{"compound": "MgCd₂SSe₂", "space_group": "#8", "system": "Br at the Se position (Br_Se) (site 4 of 4), 1 in 12", "method": "MACE-MPA-0 (machine-learned potential)", "substitution energy [eV]": -0.05}
{"compound": "YHBrI", "space_group": "#187", "system": "La at the Y position (La_Y) (site 2 of 2), 1 in 8", "method": "r2SCAN+rVV10", "remark": "doubtful: it includes the strain energy of another functional's geometry", "substitution energy [eV]": -0.19}